Calculated properties

orthorhombic In2 La3 Sr1 (Pmm2, #25) by r2SCAN → V$_{zz}$ at the Sr nucleus 1.84 ×10²¹ V/m², Sr-site field-gradient asymmetry parameter 0.06, magnitude of e²qQ/h at the Sr site 13.5 MHz, highest Sr NQR frequency 2.26 MHz
tetragonal B2 Ru5 Si1 Zr2 (P4/mbm, #127) by r2SCAN → DOS at E$_{F}$ 0.35 per eV per atom
tetragonal In1 N1 Sc1 Zr2 (P4/mmm, #123) by r2SCAN → interband ε$_{2}$ at 0.5 eV 22, interband ε$_{2}$ at 0.75 eV 25, interband ε$_{2}$ at 1 eV 21, interband ε$_{2}$ at 1.25 eV 17, interband ε$_{2}$ at 1.5 eV 13, interband ε$_{2}$ at 2 eV 19
Rb3NaPu2Se6 (C2/m) by r2SCAN+rVV10 → electron density-of-states effective mass 13 mₑ, CB effective density of states at 300 K 1.2e+21 cm⁻³, energy difference from the first conduction band to the next with the same spin 0.04 eV, effective hole mass 7.0 mₑ, m$_{dh}$* 5.6 mₑ, effective density of states for holes at T = 300 K 3.3e+20 cm⁻³